{"compound": "amorphous Ta2O5 with 4.7 OH/nm²", "system": "reaction [C6H6N]* + MoCl5 → Cl* + [C6H6N]MoCl4* at a full inhibitor layer of aniline (bound by aniline + OH* → C6H6N* + H2O; 3.9 per nm²), surface cell area 1.27 nm²", "method": "r2SCAN+rVV10", "remark": "not checked against measurements; from a constrained structure, not a true saddle; one patch of a glass that a learned potential made; the slab has a lower form; the top may be a constrained point on the way into the layer", "transition-state energy (relative to the separated reactants) [eV]": -0.30}
{"compound": "amorphous In-Ga-Zn oxide (In:Ga:Zn = 3:1:2)", "system": "O atom (bonded to 3 In and 1 Ga; 3.76 Å from the defect) at an O vacancy (charge +2; the missing O was bonded to 2 In, 1 Ga and 1 Zn; nearest metals In at 2.1 Å, In at 2.3 Å, Ga at 2.4 Å, Zn at 2.9 Å and Ga at 3.3 Å)", "method": "r2SCAN", "remark": "such values missed their lab check; a learned potential made the glass; includes a lasting rearrangement of the glass", "quadrupole coupling C_Q of ¹⁷O [MHz]": 3.10, "field-gradient asymmetry η": 0.69}
{"compound": "Zn-site-doped ZnO (P63mc, [Nb]/([Nb]+[Zn]) = 2.78%, N_Nb = 1.2×10²¹ cm⁻³)", "system": "periodic array of neutral dopants, at the undoped r2SCAN lattice, site symmetry m, no spin-orbit coupling", "method": "HSE06 on r2SCAN geometries", "remark": "not checked against measurements; another form is close in energy, and other methods may prefer it", "shift of the valence band edge on doping (aligned at the host's cores) [eV]": -0.042, "spectral weight kept by the valence band edge [%]": 88, "share of the valence band edge on Nb [%]": 0.1, "spin splitting of the valence band edge (minority minus majority) [eV]": 0.018, "shift of the conduction band edge on doping (aligned at the host's cores) [eV]": -0.115, "spectral weight kept by the conduction band edge [%]": 97}
{"compound": "gas-phase reaction SbH2(OMe) → SbH3 + HCHO", "method": "CCSD(T)//PBE0-D3(BJ)", "remark": "not checked against measurements", "activation enthalpy at 298 K (one step) [kJ/mol]": 243.3}